First-principles data

We ran DFT-r2SCAN on cubic V2MnNi3Ga2 (Pn-3m, no. 224) and found that its volume per atom is 11.8 Å^3/atom.

We ran DFT-PBEsol on monoclinic Al2TaNbO8 (P2, no. 3) and found that its volume per atom is 10.0 Å^3/atom.

When rhombohedral MgCo4Ga3 (R-3m, no. 166) is calculated with DFT-r2SCAN, the volume per atom is 11.8 Å^3/atom.

We ran DFT-PBEsol on monoclinic TlHfSe2Cl (P21/m, no. 11) and found that its volume per atom is 27.6 Å^3/atom.

When monoclinic Zn2CdHgTeSe3 (Cm, no. 8) is calculated with SevenNet-0+D3(BJ) (machine-learned potential), the volume per atom is 27.1 Å^3/atom.

We ran DFT-PBEsol on Ag2Cu7 (I4/mmm) and found that its volume per atom is 12.6 Å^3/atom.

When Tl2MnSnCl6 (R-3) is calculated with DFT-r2SCAN (remark: not the ground state), the volume per atom is 28.5 Å^3/atom.

When orthorhombic PtSbSe (Pmn21, no. 31) is calculated with PET-OMat-S (machine-learned potential), the volume per atom is 23.0 Å^3/atom.

We ran DFT-PBEsol on tetragonal LaRhNiP2 (P4/nmm, no. 129) and found that its volume per atom is 15.6 Å^3/atom.

We ran DFT-PBEsol on monoclinic Cd6S5Se (Cm, no. 8) and found that its volume per atom is 25.4 Å^3/atom.

We ran DFT-PBEsol on hexagonal Ti2Ge (P-62m, no. 189) and found that its volume per atom is 15.9 Å^3/atom.

We ran PET-MAD-S 1.6 (machine-learned potential) on orthorhombic Nb2SnPb3 (Fdd2, no. 43) and found that its volume per atom is 23.8 Å^3/atom.